{"compound": "ZrPdSi", "space_group": "P-62m", "system": "(10-10) surface, 22.8 Å film", "method": "MS1", "electronic DOS in a window of about ±0.2 eV centered on the Fermi energy [states/eV per atom]": 0.488}
{"compound": "ordered Pb4SnSe3Te0.5S1.5", "space_group": "Pm", "method": "DFT (PBEsol)", "formation enthalpy [eV/atom]": -0.5}
{"compound": "Mn2O6Ti", "space_group": "P-31m", "method": "PET-OMat-S (machine-learned potential)", "remark": "not the ground state", "B_0 [GPa]": 207}
{"compound": "Mn5O8", "space_group": "R-3m", "system": "neutral Mn vacancy (site 2 of 3), 26-atom cell", "method": "DFT (PBEsol)", "electronic DOS in a window of about ±0.4 eV centered on the Fermi energy [states/eV per atom]": 0.284, "spin polarisation of the electronic states near the Fermi level [%]": -56.72, "net μ_spin per cell [Bohr magnetons]": 27, "largest atomic spin magnetic moment [Bohr magnetons]": 3.916}
{"compound": "C5Mo2Si3", "space_group": "Cm", "system": "neutral H_{i}, 30-atom cell, chemical potentials of the pure elements", "method": "r2SCAN+SOC", "remark": "doubtful: it includes the strain energy of another functional's geometry", "defect formation energy [eV]": 0.7}
{"compound": "HfMnSb2 (10-10)", "space_group": "P-3m1", "system": "13.7-Å-thick slab", "method": "hybrid DFT (HSE06)", "remark": "doubtful: it includes the strain energy of another functional's geometry", "γ_surf [J/m²]": 0.8}
{"compound": "Hf3PTe3", "space_group": "P21/m", "system": "(010) surface, 5.7 Å film", "method": "vdW-DF-cx", "vacuum work function [eV]": 4.4}
{"compound": "O4TiV", "space_group": "P2_12_12_1", "method": "MACE-MPA-0 (machine-learned potential)", "modulus of rigidity (Hill average) [GPa]": 67.74, "aggregate Young's modulus Y (VRH) [GPa]": 179.9, "largest normal-mode wavenumber at the simulation cell's Brillouin-zone center [1/cm]": 760.0, "E_mix (ref. TiO2 and VO2, both Pbca) [meV atom⁻¹]": 1.706, "polycrystalline Poisson's ratio ν (Hill average)": 0.328, "isotropic aggregate V_P [km/s]": 8.019}
{"compound": "ordered GaAs0.8Sb0.2", "space_group": "Cm", "system": "Pb_{Ga} (site 2 of 5), site fraction 1/15", "method": "DFT (r2SCAN)", "remark": "doubtful", "substitutional energy [eV]": 1.5}
{"compound": "AgAlCu2 (110)", "space_group": "P4mm", "system": "6.5-Å-thick slab", "method": "SevenNet-0 (machine-learned potential)", "γ_surf [J/m²]": 1.0}
{"compound": "Sc2AsSb", "space_group": "P4/mmm", "method": "DFT (r2SCAN)", "average volume per atom [A^3/atom]": 23}
{"compound": "CuMnSe3Sr (110)", "space_group": "Cmcm", "system": "7.5-Å-thick slab", "method": "hybrid DFT (HSE06)", "magnetization M [Bohr magnetons per atom]": 0.7}
{"compound": "SrCaGe", "space_group": "P-62m", "method": "HSE03+SOC", "remark": "doubtful: the gap is so narrow that the bands may be crossed or inverted", "calculated minimum vertical band gap [eV]": 0.109}
{"compound": "H2HfSe", "space_group": "R-3m", "system": "neutral Li_{i}, calculated in a cell of 32 atoms", "method": "rVV10", "calculated largest gap near E_F [eV]": 0.772, "calculated energy of the lowest unoccupied state relative to the highest occupied state [eV]": 0.000}
{"compound": "O8Ru2TaV", "space_group": "Imm2", "method": "DFT (r2SCAN)", "average volume per atom [A^3/atom]": 11}
{"compound": "ordered In0.25Ga0.75Te0.75S0.25", "space_group": "P3m1", "system": "neutral In_{i}, 32-atom cell, chemical potentials of the pure elements", "method": "HSE06+D3(BJ)", "remark": "doubtful: it includes the strain energy of another functional's geometry", "defect formation energy [eV]": 1.3}
{"compound": "cubic Ca3Cl3P", "method": "vdW-DF2", "isotropic aggregate V_P [km/s]": 5.838, "v_t (polycrystal) [km/s]": 3.459, "Debye temperature (elastic) [K]": 378.1}
{"compound": "BGa3InP5 (11-20)", "space_group": "R3m", "system": "7.6-Å-thick slab", "method": "HISS", "CBM depth below vacuum [eV]": 4.0}
{"compound": "Mo2NbSe8Ti", "space_group": "Pmm2", "system": "neutral Ti_{Mo} (site 2 of 2), calculated in a cell of 24 atoms", "method": "DFT (PBEsol)", "electronic DOS in a window of about ±0.4 eV centered on the Fermi energy [states/eV per atom]": 0.624}
{"compound": "ordered Hg0.6Zn0.4Te", "space_group": "Cm", "system": "substitutional vanadium impurity at the zinc site, site fraction 1/6", "method": "PET-OMat-S (machine-learned potential)", "substitutional energy [eV]": 1.2}
{"compound": "Lu2Po6Rb3Sc", "space_group": "C2/m", "method": "DFT (r2SCAN)", "remark": "doubtful", "conduction-band effective mass [m_e]": 0.60}
{"compound": "AlInN4ScY", "space_group": "Cm", "system": "O_{N} (next to 2 Al, 1 In, 1 Sc and 2 Y), site fraction 1/16", "method": "DFT (r2SCAN)", "substitutional energy [eV]": -2.1}
{"compound": "AsGa3In3P5", "space_group": "Pm", "system": "Si_{Ga} (site 1 of 3), site fraction 1/6", "method": "hybrid DFT (HSE06)", "remark": "doubtful: it includes the strain energy of another functional's geometry", "substitutional energy [eV]": 1.8}
{"compound": "Li10ZnAgCu2", "space_group": "C2", "method": "DFT (PBEsol)", "calculated bandgap energy [eV]": 0.0}
{"compound": "A15 V3Pd", "space_group": "Pm-3n", "method": "SevenNet-l3i5 (machine-learned potential)", "modulus of rigidity (Hill average) [GPa]": 43.00, "aggregate Young's modulus Y (VRH) [GPa]": 119.9, "second-order elastic constant C11 [GPa]": 252.0, "second-order elastic constant C12 [GPa]": 156.2, "second-order elastic constant C44 [GPa]": 40.03, "polycrystalline Poisson's ratio ν (Hill average)": 0.394}
{"compound": "Li4O5Se (001)", "space_group": "C2/c", "system": "7.8-Å-thick slab", "method": "DFT (PBEsol)", "ionisation energy [eV]": 5.4}
{"compound": "AlPt8 (100)", "space_group": "I4/mmm", "system": "4.1-Å-thick slab", "method": "DFT (PBEsol)", "electronic DOS in a window of about ±0.2 eV centered on the Fermi energy [states/eV per atom]": 1.994}
{"compound": "ordered Sn0.5Ge0.25Si0.25", "space_group": "I-42d", "method": "HISS+SOC", "calculated largest gap near E_F [eV]": 0.870, "calculated energy of the lowest unoccupied state relative to the highest occupied state [eV]": 0.870}
{"compound": "LaO2SbY", "space_group": "I4mm", "method": "hybrid DFT (HSE06)", "electronic DOS in a window of about ±0.2 eV centered on the Fermi energy [states/eV per atom]": 0.133}
{"compound": "HfN6Y5 (010)", "space_group": "C2/m", "system": "5.1-Å-thick slab", "method": "hybrid DFT (HSE06)", "remark": "doubtful: it includes the strain energy of another functional's geometry", "γ_surf [J/m²]": 2.5}
{"compound": "Sc4Y", "space_group": "I4/m", "method": "DFT-LDA", "remark": "without LO-TO splitting", "highest optical phonon frequency at Γ [1/cm]": 194}
{"compound": "Mg2ScZn", "space_group": "P4mm", "method": "DFT (PBEsol)", "average volume per atom [A^3/atom]": 20}